Calculated properties

Within PBEsol, Ti2Pt3 [No. 63] is found to have a density of states within about 0.2 eV of the Fermi level of 0.653 states/eV per atom.